First-principles data

B2 RhMn, ε_biax = +2.4% in the (110) plane | CHGNet 0.3.0 (machine-learned potential) | energy relative to the unstrained cell 5.291 meV/atom | mean in-plane stress, positive in tension 2.296 GPa
zinc-blende ZnTe, ε_biax = -1% in the (001) plane | mBEEF | energy relative to the unstrained cell 0.524 meV/atom | mean in-plane stress, positive in tension -0.614 GPa
SiGe (P3m1), ε_biax = +3% in the (0001) plane | GFN1-xTB (tight binding) | energy relative to the unstrained cell 19.19 meV/atom | mean in-plane stress, positive in tension 4.152 GPa
Zn2HgCdSe4 (P-42m), shear strain of +3% between the [110] and [001] directions | MACE-MPA-0 (machine-learned potential) | energy relative to the unstrained cell 1.891 meV/atom | shear stress 0.750 GPa